Simulation summary

Crystal & Symmetry & Functional & Remark & Energy relative to the C2/m order [meV/atom] \\
\hline
Na2ZnSnO4 & P1 & PBE+D3(BJ) & doubtful: it includes the strain energy of another functional's geometry & 14.45 \\